Simulation summary

gas-phase dipolar dissociation e⁻ + GeH → Ge⁺ + H⁻ + e⁻ by B2GP-PLYP-D3(BJ)//ωB97X-D3(BJ) (remark: not checked against measurements) → 0 K thermochemical limit for the reaction 9.95 eV
bare Pt(111) surface, one impact of a neutral 4 eV Xe atom, impact at 45° to the surface normal on a slab at 0 K, incoming line at perpendicular distances of 1.69 and 0.41 Å from two uppermost Pt atoms, depth positive below the highest host atom and negative above by r2SCAN molecular dynamics (remark: one trajectory, not a mean) → potential energy change at 467 fs 0.56 eV
monoclinic ZrO₂ [#14], C-H pair (C_O–Hᵢ), charge -1, on the O site with 4 Zr at 2.15 to 2.27 Å, atom: O with 4 Zr at 2.11 to 2.34 Å, 2.7 Å from the defect by r2SCAN ΔSCF (remark: such values missed their lab check) → O 1s core-level shift relative to the same site in the perfect crystal -0.33 eV, O 1s XPS chemical shift vs. the mean of all oxygen sites in the defect-free crystal -0.10 eV, initial-state O 1s binding-energy shift with respect to the corresponding site in the pristine crystal -0.27 eV, ΔEB(O 1s) due to final-state effects (vs. the same site in the pristine host) -0.06 eV
HF/Y₂O₃(111) (bixbyite phase, coverage 6.2 nm⁻², clean starting surface), removal of one surface atom as H2O(g), A = 1.94 nm² per surface cell by HSE06//r2SCAN+rVV10 (remark: not checked against measurements; a rebuilt layer, which a real surface needn't reach; an upper bound) → E_rem, lowest value among the sites found, any ligands sourced from the surface 0.63 eV
a-In₂O₃ containing one excess H2O as molecular water or two hydroxyls, at a site beside a void where it rests at charge 0 as two hydroxyls, with O bonded to In at 2.16 Å, In at 2.29 Å, In at 2.31 Å, and O bonded to In at 2.12 Å, In at 2.24 Å, In at 2.63 Å by HSE06 (relaxed in HSE06) (remark: a learned potential made the glass; not checked against measurements, and a related check on crystals missed; one site in one model) → energy of two hydroxyls relative to the intact molecule -0.85 eV
gas-phase ligand-exchange reaction IrF₆ + BCl₃ → IrClF₅ + BCl₂F by transition-state theory with Eckart tunneling on ωB97M-V//ωB97X-D3(BJ) (remark: not checked against measurements; strong spin-orbit coupling is left out) → log₁₀ reaction probability per collision (100 °C, high-pressure limit) -11.3, log₁₀ reaction probability per collision (200 °C, high-pressure limit) -9.8, log₁₀ reaction probability per collision (300 °C, high-pressure limit) -8.8, log₁₀ reaction probability per collision (400 °C, high-pressure limit) -8.1
adsorption structure of H₂S on bare, non-hydroxylated m-HfO₂(001), undissociated, 0.95 molecules/nm² by RPA+rSE@PBEsol//r2SCAN+rVV10 (remark: not checked against measurements; the surface is metastable, as it has a lower form; at best metastable, as a reacted form is lower in r2SCAN+rVV10) → ΔE_ads (negative means binding) -1.07 eV
polar Pca2_1 Hf₀.₅Zr₀.₅O₂(001) slab between the Ti faces of two TiN(111) electrodes shorted together, 8 cation planes thick, ordered alloy, at +2% biaxial strain, rock-salt TiN strained to fit the film, abrupt single-domain model, polarization counted from cubic fluorite by r2SCAN+rVV10 (remark: not checked against measurements; a band edge is near the Fermi level in r2SCAN+rVV10, so carriers may spill into the film) → Pz(film center)/Pz(bulk) 88 %
first intermediate in the aqueous cleavage of the Si-Si bond of SiH(OSiH3)2-SiH3 (a cluster model of silicon's native oxide) by HF, 3 further explicit waters, etchant at 1 mol/L, associative path; at this point: adduct by ωB97M-V/SMD//B3LYP-D4 → Wiberg bond index (WBI) for the Si-Si bond to the departing group 0.91, partial charge on the central Si from IAO population analysis 1.24 e, intrinsic atomic orbital (IAO) charge of the departing silicon 0.30 e, WBI of the newly formed Si–F bond 0.44
amorphous InGaZnO₄ generated with a cooling rate of 3 K/ps, O atom (bonded to 1 Ga and 2 Zn; 2.45 Å from the defect) at an O vacancy holding one H (charge -1; as H on metal; the missing O was bonded to 1 Ga and 3 Zn; nearest metals Zn at 2.0 Å, Ga at 2.0 Å, In at 2.1 Å, Zn at 2.8 Å and Ga at 2.9 Å) by HSE06 on r2SCAN geometries (remark: such values missed their lab check; a learned potential made the glass; metals trap two of the electrons, and in HSE06 such forms are almost never as stable as charge +1) → ¹⁷O QCC (C_Q) 4.90 MHz
gaseous Ge(dmamp)⁺, singlet, cation of: (1-dimethylamino-2-methyl-2-propoxo)germanium by ωB97X-D3(BJ) → Hirshfeld charge of the germanium atom 0.56 e, Hirshfeld charge on the 1-dimethylamino-2-methyl-2-propoxo ligand 0.44 e
O(2×2)/Ru(0001) surface with hcp-site O at 1/4 ML coverage, C atom (bonded to 2 H and 2 C; one of 2 alike) of intact adsorbed BuNH2, surface coverage 0.99 nm⁻² by r2SCAN ΔSCF on r2SCAN+rVV10 geometries (remark: its lab check passed, but had no case like this; the hole is probably overscreened in this small cell) → BE(C 1s) relative to the Fermi edge with single-line experimental calibration 284.86 eV
Co at the coincidence-type interphase boundary between (111)-oriented Cu and (0001)-oriented, Ta-terminated trigonal Ta₂N, 0.72 nm² of interface per solute atom, surface cell ratio 13:9, relative rotation 13.9°, residual Ta₂N strain -1.2% / -1.2% by GGA-PBEsol (remark: the same calculation in r2SCAN missed its lab check; an idealized interface, with no sites tried inside the Ta2N; the conductor would break within itself first) → Rice-Wang embrittlement energy per solute atom, signed negative for embrittlers and positive for cohesion enhancers, solute ending up on the Ta₂N fracture surface 0.14 eV
4H-SiC, Ar in an interstitial position (Arᵢ), using elemental reference phases for the atomic chemical potentials by rev-vdW-DF2 with HSE06 band edges (remark: a lower state may be missing; not checked against measurements) → defect formation energy at mid-gap 13.13 eV, equilibrium charge state for a mid-gap Fermi level 1 e
the gas-phase dissociation W(NtBu)2(NMe2) → W(NtBu)2 + NMe2 by r2SCAN-D4//ωB97X-D3(BJ) (remark: not checked against measurements) → bond dissociation energy D_0 3.87 eV
CH₃C(O)CHCC(ads) → CH₂C(O)CHCC(ads) + H(ads) on Si-terminated CoSi₂(111) by optB88-vdW//rev-vdW-DF2 (remark: not checked against measurements; the surface itself rearranges) → reaction energy with each species adsorbed separately 0.60 eV
dissociative electron ionisation of an isolated PdOF molecule giving neutral PdO, F⁺ and 2 outgoing electrons by r2SCAN-D4//ωB97X-D3(BJ) (remark: not checked against measurements) → 0 K thermochemical limit for the reaction 21.76 eV
bare W(110) surface, reaction Hf(NMe2)4 → C8H23HfN4* + H* (by C-H scission; Hf(NMe2)4 = tetrakis(dimethylamido)hafnium) at a full inhibitor layer of hexanethiol (bound by HexSH → C6H13S* + ½ H2; 6.1 per nm²), slab cell with a surface area of 1.48 nm² by optB88-vdW//r2SCAN+rVV10 (remark: not checked against measurements; from a constrained structure, not a true saddle; the inhibitors move aside, over an unknown barrier) → apparent activation energy relative to the separated reactants 10.68 eV, activation energy from the adsorbed state 11.25 eV, change in transition-state energy on inhibition, inhibited minus uninhibited, most favourable site on each surface 13.60 eV
α-Al₂O₃, Ga-on-Al substitution (GaAl), charge +1, spin 1/2, about C1 symmetry, nucleus: Al with 6 O at 1.83 to 2.03 Å, 2.03 Å from the atom with the most spin by HSE (remark: the isotropic part lacks core polarization) → smallest-magnitude principal value of the ²⁷Al hyperfine tensor -6.47 MHz, ²⁷Al principal hyperfine constant Aii (middle in magnitude) -8.43 MHz, ²⁷Al principal hyperfine constant Aii (largest in magnitude) -8.84 MHz
organosilicate glass (SiCOH) with CH2 as a quarter of its bridges (modelled as Si32C16O48H32), reaction Si-O + HF → Si-F + H-O of one molecule with one Si-O bond, at one 1.62 Å bond picked for a low transition state, with the attacked Si bonded to 3 O and 1 C, and the leaving O to 2 Si at an angle of 127° to the bond by PBE0-D3(BJ) on r2SCAN+rVV10 geometries (remark: the same calculation in r2SCAN+rVV10 missed its lab check on reaction energies; the glass is a bond-switching model; the attacked bond doesn't fully break) → ΔrE relative to the infinitely separated molecule and glass, negative if exoergic 0.22 eV
Li₅Ni₃N₃ [#189], after r2SCAN structural relaxation by PBEsol + Boltzmann transport with a constant mean free path (remark: not checked against measurements) → Δρ⊥/ρ0 (orbital, averaged over three axes, Bλ = 100 T·nm) 1.4 %, Δρ⊥/ρ0 (orbital, averaged over three axes, Bλ = 1000 T·nm) 70 %, longitudinal orbital magnetoresistance Δρ/ρ at Bℓ = 100 T nm, averaged over three axes 0.95 %, longitudinal orbital magnetoresistance Δρ/ρ at Bℓ = 1000 T nm, averaged over three axes 35 %
NbSi₂ [#180], B in an interstitial position (Bᵢ) by PBEsol + defect scattering theory (remark: not checked against measurements) → Δρ0,avg/c in the dilute limit 30.2 μΩ cm per at.%
2H-WS₂ [#194], Au in an interstitial position (Auᵢ) by DD-RSH-CAM → nearest-neighbour Au–S distance, charge state +1 2.20 Å
tetragonal P42/nmc HfO₂ with Dy substituting 6.25% of the cation sites and charge-compensating vacancies on 1.56% of the O sites, stress-free, Hf₃₀Dy₂O₆₃ SQS supercell, one configuration by HSE06 on r2SCAN+rVV10 geometries (remark: the same calculation in r2SCAN+rVV10 missed its lab check) → energy difference from the polar Pca2_1 phase, E − E(Pca2_1) 38.5 meV per formula unit
dissociation of adsorbed CH₃CHCHC into adsorbed CH₂CHCHC and adsorbed H on the Ru/Si-terminated (110) surface of CsCl-type RuSi by harmonic transition-state theory on optB88-vdW//rev-vdW-DF2 (remark: the same calculation in rev-vdW-DF2 missed its lab check on barriers) → log₁₀ of the forward rate constant kf (s⁻¹) at 200 °C 4.0, log₁₀ of the forward rate constant kf (s⁻¹) at 300 °C 5.6, log₁₀ of the forward rate constant kf (s⁻¹) at 400 °C 6.7, log10 of the reverse reaction rate per site in s⁻¹ at unit coverages and 300 °C 8.8
gas-phase reaction Sn(NEtMe)4 → Sn(NHMe)(NEtMe)3 + C2H4 by transition-state theory on r2SCAN-D4//PBE0-D3(BJ) (remark: not checked against measurements) → common logarithm of the unimolecular rate coefficient in the high-pressure limit (s⁻¹), 200 °C -13.9, common logarithm of the unimolecular rate coefficient in the high-pressure limit (s⁻¹), 300 °C -9.2, common logarithm of the unimolecular rate coefficient in the high-pressure limit (s⁻¹), 400 °C -5.8
gas-phase electron–AsHBr₂ collision process yielding the AsHBr⁺ fragment ion, a neutral Br atom and 2 free electrons by PBE0-D3(BJ)//ωB97X-D3(BJ) (remark: not checked against measurements) → 0 K thermochemical limit for the reaction 11.43 eV
gas-phase dissociative ionization e⁻ + GeH3Ph → GeH3⁺ + Ph + 2 e⁻ by B2GP-PLYP-D3(BJ)//ωB97X-D3(BJ) (remark: not checked against measurements) → 0 K thermochemical limit for the reaction 11.71 eV
cubic BAs, Mo in an interstitial position (Moᵢ) by G₀W₀@r2SCAN + r2SCAN relaxation energies (remark: a lower state may be missing; less sure for a partly filled d or f shell; not converged with the cell's size; not checked against measurements) → transition level ε(0/+1) measured from the VBM 0.66 eV
isolated neutral Nb–Nb atom pair, lowest state found, E(AB) − E(A) − E(B) by scalar-relativistic Hartree-Fock (remark: not checked against measurements) → E_int at R = 0.3 Å 10184.6 eV, E_int at R = 0.35 Å 6881.3 eV, E_int at R = 0.4 Å 4910.3 eV, E_int at R = 0.45 Å 3456.2 eV, E_int at R = 0.5 Å 2475.0 eV, E_int at R = 0.6 Å 1380.9 eV
WSi₂ [#139], randomly located nitrogen interstitial defects (N_i), c = 12.2/100 per lattice site, no phonons, direction-averaged by PBEsol + Kubo-Greenwood (remark: not checked against measurements; the true value may be far higher, owing to localization; the host has few or slow carriers, so it may be off severalfold; a cell changed shape, which a film might not allow) → residual electrical resistivity 508 μΩ·cm, ρ_res/c (c = defect concentration) 42 μΩ cm per % of sites
H/Ge(001)-(2×1), H-covered everywhere but the reaction site, reaction Cl* + H* → HCl(g) (recombinative desorption) with one atom from each of two neighbouring top atoms that aren't dimerised (GeH-Cl and GeH-H), lateral cell area of 2.56 nm² by HSE06-D3(BJ)//r2SCAN+rVV10 (remark: not checked against measurements) → reaction energy including product desorption 0.58 eV, E_rxn, adsorbed final state, no desorption 0.39 eV, E_des (product) 0.19 eV